DFT results

ωB97M-V/SMD//B3LYP-D4 gives the intermediate in the aqueous cleavage of the Al-F bond of [AlF(H2O)4-F]⁺ by F⁻ (3 further explicit waters, etchant at 1 mol/L, a path on which the metal first binds the new group; at this point: with the bond whole and a new group other than water on the metal) an Al-F WBO (bond to leaving group) of 0.48, an IAO charge on the central Al atom of 1.52 e and an IAO charge on the leaving F of -0.70 e.

HSE06 + transition-state theory with a kT/h prefactor predicts that a regular O atom near the interface of amorphous Al2O3 on amorphous InGaZnO4 (2.4 Å into the amorphous InGaZnO4 from interface 1, total charge +1, reaction: O-H → H on another O, sought towards the channel's middle) (remark: one path at one site in one model; may include a change elsewhere in the stack; the products have a lower arrangement; not checked against measurements) has a log10 kr (s⁻¹, ZPE-corrected, T = 125 °C) of 9.2 and a log10 kr (s⁻¹, ZPE-corrected, T = 400 °C) of 11.0.